Computed values

CaV3O8 (space group C2/m), (110) surface, 4.7 Å film
functional: DFT-PBEsol
largest local magnetic moment (spin contribution): 0.719 μ_B

TaVO4 (space group I41md)
functional: TASK
largest local magnetic moment (spin contribution): 1.982 μ_B